{"formula": "(101̄0)-oriented rhombohedral CoAlF₆ surface", "sg": "R3̄", "case": "film 7.2 angstroms in thickness", "xc": "hybrid DFT (HSE06)", "highest spin magnetic moment among all atomic sites [μB]": 3.327}
{"formula": "ordered HfS₀.₅Se₁.₅", "case": "neutral selenium-site vacancy (V_Se) (site 2 of 3) in a sheet, 36-atom simulation cell", "xc": "hybrid DFT (HSE06)", "highest spin magnetic moment among all atomic sites [μB]": 0.194}
{"formula": "trigonal KCrS₂O₈", "sg": "P3̄", "xc": "optB88-vdW+U", "highest spin magnetic moment among all atomic sites [μB]": 2.924}
{"formula": "BaOsF6", "sg": "R-3", "case": "(11-20) surface, 11.2 Å film", "xc": "HISS", "highest spin magnetic moment among all atomic sites [μB]": 1.267}